[r²SCAN with semicore states] a-InGaZnO4 at a low density of 5.53 g/cm³, O atom (bonded to 1 In, 1 Ga and 2 Zn at 1.91 to 2.23 Å), no defects, quench #4 (remark: such values missed their lab check; a learned potential made the glass): oxygen-17 quadrupolar coupling C_Q = 1.78 MHz